{"compound": "(112) symmetric tilt grain boundary about the [1-10] axis in θ-CuAl2, with S replacing Al", "system": "solute coverage of 1.21 nm⁻²", "method": "PBEsol", "remark": "not checked against measurements; may include another fault beside the boundary; a lower structure may exist", "segregation energy relative to the equivalent site in bulk CuAl2 (negative if bound), most stable site [eV]": -0.42}